Calculated properties

With DFT-PBE, we obtain for Co3NiSi4 [R3] (-3% biaxial strain in the (0001) plane) (remark: doubtful) an energy relative to the unstrained cell of 26.40 meV/atom.

Calculations on PdNiSi2 [Pmc2_1] (-2.4% strain applied along the [100] axis) with PET-MAD-S 1.6 (machine-learned potential) yield an energy relative to the unstrained cell of 1.894 meV/atom and a uniaxial stress, positive in tension of -1.835 GPa.

Calculations on ordered Sn0.8Ge0.2SSe [P3m1] (-1% strain applied along the [11-20] axis) with PET-OMat-S+D3(BJ) (machine-learned potential) yield an energy relative to the unstrained cell of 0.717 meV/atom and a uniaxial stress, positive in tension of -0.970 GPa.

Calculations on B2NP [R3m] (biaxially strained by -0.8% in the (11-20) plane) with GFN1-xTB (tight binding) yield an energy relative to the unstrained cell of 2.033 meV/atom and a mean in-plane stress, positive in tension of -4.597 GPa.

Calculations on HfVSe4 [Cmmm] (+2% strain applied along the [100] axis) with PET-OMat-S (machine-learned potential) yield an energy relative to the unstrained cell of 3.284 meV/atom and a uniaxial stress, positive in tension of 2.187 GPa.

With DFT-r2SCAN, we obtain for wurtzite gallium monoarsenide (biaxially strained by +2.4% in the (0001) plane) an energy relative to the unstrained cell of 13.66 meV/atom and a mean in-plane stress, positive in tension of 3.826 GPa.

Calculations on RbAu [Pm-3m] (-3% biaxial strain in the (001) plane) with DFT-PBEsol yield an energy relative to the unstrained cell of 4.288 meV/atom and a mean in-plane stress, positive in tension of -0.689 GPa.

Calculations on ordered Cd0.5Zn0.5O [Cm] (sheared by +3.38% between the [010] and [100] axes) with DFT-r2SCAN yield an energy relative to the unstrained cell of 1.146 meV/atom and a shear stress of 0.767 GPa.

Calculations on Al3GaBi4 [P-43m] (-0.5% biaxial strain in the (001) plane) with DFT-PBEsol yield an energy relative to the unstrained cell of 0.270 meV/atom and a mean in-plane stress, positive in tension of -0.260 GPa.

Calculations on Ni3Ag3Sn2 [Amm2] (biaxially strained by -3% in the (001) plane) with PET-OMat-S (machine-learned potential) yield an energy relative to the unstrained cell of 8.694 meV/atom and a mean in-plane stress, positive in tension of -2.844 GPa.

With MACE-MPA-0+D3(BJ) (machine-learned potential), we obtain for 2H-tungsten(IV) selenide (biaxially strained by +3% in the (0001) plane) an energy relative to the unstrained cell of 23.52 meV/atom and a mean in-plane stress, positive in tension of 5.854 GPa.

With CHGNet 0.3.0 (machine-learned potential), we obtain for delafossite PdCoO2 (-3% strain applied along the [1-100] axis) an energy relative to the unstrained cell of 2.812 meV/atom and a uniaxial stress, positive in tension of -2.945 GPa.

With RPBE, we obtain for PbCdSeTe [R3m] (ε_biax = -1.5% in the (0001) plane, all other strains zero) an energy relative to the unstrained cell of 4.262 meV/atom and a mean in-plane stress, positive in tension of -1.514 GPa.

With DFT-r2SCAN, we obtain for β-copper tetraiodomercurate [I-42m] (ε_biax = +2.4% in the (100) plane, all other strains zero) (remark: doubtful) an energy relative to the unstrained cell of 4.245 meV/atom.

With SevenNet-l3i5 (machine-learned potential), we obtain for ordered Ta0.5Nb0.5MoP2 [P3m1] (sheared by +5.4% between the [1-100] and [0001] axes) an energy relative to the unstrained cell of 19.63 meV/atom and a shear stress of 7.511 GPa.

With PET-OMat-S (machine-learned potential), we obtain for HfTiSi4 [Amm2] (+2.4% shear strain between [010] and [100]) an energy relative to the unstrained cell of 3.005 meV/atom and a shear stress of 2.583 GPa.

With rev-vdW-DF2, we obtain for ordered Ti0.5Zr0.5Te2 [P2/m] ([010] axis strained by +2.4%, remaining dimensions unchanged) an energy relative to the unstrained cell of 3.504 meV/atom and a uniaxial stress, positive in tension of 1.683 GPa.

With PET-MAD-S 1.6 (machine-learned potential), we obtain for HfZrO4 [P-4m2] (+2.4% biaxial strain in the (100) plane, other dimensions held) an energy relative to the unstrained cell of 15.35 meV/atom and a mean in-plane stress, positive in tension of 8.380 GPa.

Calculations on Ruddlesden-Popper Sr2SnO4 [I4/mmm] (+1% biaxial strain in the (001) plane) with rigid-ion Morse (force field) yield an energy relative to the unstrained cell of 2.072 meV/atom and a mean in-plane stress, positive in tension of 2.159 GPa.

With Stillinger-Weber (force field), we obtain for ordered Cd0.5Hg0.5S [P3m1] (-1% strain applied along the [11-20] axis) an energy relative to the unstrained cell of 0.691 meV/atom and a uniaxial stress, positive in tension of -0.885 GPa.

With PET-OMat-S (machine-learned potential), we obtain for WSiC2 [P3m1] (sheared by +2.25% between the [11-20] and [0001] axes) an energy relative to the unstrained cell of 0.870 meV/atom and a shear stress of 0.955 GPa.

Calculations on Na2HCl [R-3m] (+1% biaxial strain in the (10-10) plane, other dimensions held) with PBEsol+D3(BJ) yield an energy relative to the unstrained cell of 0.737 meV/atom and a mean in-plane stress, positive in tension of 0.603 GPa.

Calculations on ZrMoC2 [P4/mmm] (+1.5% biaxial strain in the (001) plane) with DFT-r2SCAN (remark: doubtful) yield an energy relative to the unstrained cell of 9.974 meV/atom.

Calculations on Cs2AgTaS4 [Fddd] (+1.5% strain applied along the [100] axis) with PET-OMAD-S (machine-learned potential) yield an energy relative to the unstrained cell of 1.206 meV/atom and a uniaxial stress, positive in tension of 0.818 GPa.